PBEsol gives Nb4CN3 in Pmm2 (at 12 GPa) a density of states within about 0.2 eV of the Fermi energy of 0.369 states/eV per atom.
LDA gives trigonal TaWSSe3 in P3m1, #156 (+2.25% (0001) biaxial strain, out-of-plane dimension fixed) a density of states within about 0.2 eV of the Fermi energy of 0.443 states/eV per atom.
PBEsol gives Sb2AlP3 in P-6m2 a density of states within about 0.2 eV of the Fermi energy of 0.300 states/eV per atom.
PBE predicts that Cr3NbN4 in P4/mmm (on the lattice of Ti3NbN4) (remark: doubtful) has a density of states within about 0.2 eV of the Fermi energy of 0.910 states/eV per atom and a largest single-site spin moment (m_max) of 2.165 Bohr magnetons.
GFN1-xTB (tight binding) predicts that tetragonal Si2CGe in P-4m2, #115 (uniaxial strain ∥ [100]: -2%) has a density of states within about 0.2 eV of the Fermi energy of 0.122 states/eV per atom, a strain-induced change in total energy of 3.574 meV atom⁻¹ and a uniaxial stress (+ tensile, − compressive) of -3.400 GPa.
LDA predicts that hexagonal ZrS in P63/mmc, #194 has a density of states within about 0.2 eV of the Fermi energy of 0.394 states/eV per atom and an average Fermi velocity of 3.882 10⁵ m/s.
revTPSS predicts that tetragonal RuNiCu in I4mm, #107 (uniaxial strain ∥ [100]: +1.5%) has a density of states within about 0.2 eV of the Fermi energy of 1.283 states/eV per atom and an average Fermi velocity of 2.734 10⁵ m/s.
LDA gives rhombohedral Sn6PAs3 in R-3m, #166 (at 1 GPa) (remark: doubtful) a density of states within about 0.2 eV of the Fermi energy of 0.286 states/eV per atom.
r2SCAN+D3(BJ) gives Ga2AlNAs2 in P3m1 a density of states within about 0.2 eV of the Fermi energy of 0.045 states/eV per atom.
PBE predicts that cubic GdB6 in Pm-3m, #221 (in the unit cell of LaB6) (remark: doubtful) has a density of states within about 0.2 eV of the Fermi energy of 0.317 states/eV per atom and a spin polarization ratio near the Fermi energy of -70.77 %.
rev-vdW-DF2 gives a 2D sheet of MoTaSe4 a density of states within about 0.2 eV of the Fermi energy of 0.579 states/eV per atom.
LAK gives tetragonal Li2HfVO4 in P4/mmm, #123 a density of states within about 0.2 eV of the Fermi energy of 0.203 states/eV per atom, a spin polarization ratio near the Fermi energy of 68.28 % and a largest single-site spin moment (m_max) of 2.218 Bohr magnetons.
LDA predicts that orthorhombic Ti4CN3 in Cmmm, #65 (uniaxial strain ∥ [001]: +1.2%) has a density of states within about 0.2 eV of the Fermi energy of 0.378 states/eV per atom.
WC+SOC gives L12 Pt3Ga in Pm-3m a density of states within about 0.2 eV of the Fermi energy of 0.580 states/eV per atom and an average Fermi velocity of 3.448 10⁵ m/s.
vdW-DF-cx predicts that L12 MnNi3 in Pm-3m has a density of states within about 0.2 eV of the Fermi energy of 1.146 states/eV per atom, an average Fermi velocity of 2.194 10⁵ m/s, a spin polarization ratio near the Fermi energy of 7.78 % and a largest single-site spin moment (m_max) of 3.043 Bohr magnetons. In experiments on MnNi3 (Pm-3m), the ordered moment is 3.15 μB (for Mn, atomically ordered alloy, approximate value).
rev-vdW-DF2 predicts that SnCdS2 in P4mm (remark: doubtful) has a density of states within about 0.2 eV of the Fermi energy of 0.134 states/eV per atom.
r2SCAN gives orthorhombic PdCoSi2 in Pmn21, #31 a density of states within about 0.2 eV of the Fermi energy of 0.304 states/eV per atom.
PBEsol predicts that alpha-ZrSi in Pnma has a density of states within about 0.2 eV of the Fermi energy of 0.260 states/eV per atom.
rSCAN predicts that rhombohedral MoIr in R-3m, #166 has a density of states within about 0.2 eV of the Fermi energy of 0.771 states/eV per atom, an average Fermi velocity of 6.600 10⁵ m/s and an energy difference ΔE with respect to the P-3m1 phase of -232.2 meV atom⁻¹.
LDA predicts that tetragonal TiAlN2 in P-4m2, #115 has a density of states within about 0.2 eV of the Fermi energy of 0.560 states/eV per atom and an average Fermi velocity of 3.078 10⁵ m/s.
PBEsol predicts that orthorhombic CoB in Cmcm, #63 has a density of states within about 0.2 eV of the Fermi energy of 0.349 states/eV per atom and an average Fermi velocity of 3.239 10⁵ m/s.
PBE+D3(BJ) predicts that hexagonal Hg2AsF in P-6m2, #187 (+1.5% biaxial strain parallel to (0001)) has a density of states within about 0.2 eV of the Fermi energy of 0.279 states/eV per atom and an average Fermi velocity of 5.756 10⁵ m/s.
r2SCAN gives orthorhombic TaWCN in Pmm2, #25 (uniaxial strain ∥ [001]: +1.5%) a density of states within about 0.2 eV of the Fermi energy of 0.087 states/eV per atom.
PBEsol predicts that cubic PtAl2 in Fm-3m, #225 (in the unit cell of PtIn2) has a density of states within about 0.2 eV of the Fermi energy of 0.456 states/eV per atom and an average Fermi velocity of 9.244 10⁵ m/s.
PW91 gives rhombohedral MgLa2BiO6 in R-3, #148 (at 4 GPa) a density of states within about 0.2 eV of the Fermi energy of 0.439 states/eV per atom.
PBEsol+U gives tetragonal CuGeO2 in P4/nmm, #129 (at 2.5 GPa) a density of states within about 0.2 eV of the Fermi energy of 0.255 states/eV per atom.
PBEsol gives tetragonal CsFe2SiAs in I4mm, #107 (+1% biaxial strain parallel to (001)) a density of states within about 0.2 eV of the Fermi energy of 0.934 states/eV per atom, a spin polarization ratio near the Fermi energy of -70.68 %, a largest single-site spin moment (m_max) of 1.321 Bohr magnetons, a strain-induced change in total energy of 0.715 meV atom⁻¹ and a mean biaxial stress (tension positive) of 0.525 GPa.
LDA gives orthorhombic MnCoPtNi in Pmmm, #47 (+4.5% biaxial strain parallel to (001)) a density of states within about 0.2 eV of the Fermi energy of 1.295 states/eV per atom, an average Fermi velocity of 2.433 10⁵ m/s, a spin polarization ratio near the Fermi energy of 21.23 % and a largest single-site spin moment (m_max) of 2.732 Bohr magnetons.
PBE predicts that Au has a density of states within about 0.2 eV of the Fermi energy of 0.292 states/eV per atom, an average Fermi velocity of 13.25 10⁵ m/s, a Voigt–Reuss–Hill shear modulus of 18.93 GPa, a VRH-averaged elastic modulus E of 54.37 GPa, a C11 of 155.7 GPa and a C12 of 133.7 GPa. Measurements on it find a shear modulus of 27.6 GPa (polycrystal, wire, torsional vibration), a Young's modulus of 80 GPa (fcc, 298 K), a C11 of 194 GPa (single crystal) and a C12 of 162.98 GPa (single crystal, 296.5 K).
PBEsol predicts that monoclinic Fe4PtNi3 in C2/m, #12 (+2% biaxial strain parallel to (001)) has a density of states within about 0.2 eV of the Fermi energy of 0.633 states/eV per atom, a spin polarization ratio near the Fermi energy of -46.49 %, a largest single-site spin moment (m_max) of 2.662 Bohr magnetons, a strain-induced change in total energy of 12.54 meV atom⁻¹ and a mean biaxial stress (tension positive) of 8.393 GPa.
LDA gives cubic Ag2NiSn in Fm-3m, #225 a density of states within about 0.2 eV of the Fermi energy of 0.503 states/eV per atom and an average Fermi velocity of 6.428 10⁵ m/s.
r2SCAN gives monoclinic HfTi3Si4 in Pm, #6 (uniaxial strain ∥ [001]: -2.4%) a density of states within about 0.2 eV of the Fermi energy of 0.254 states/eV per atom.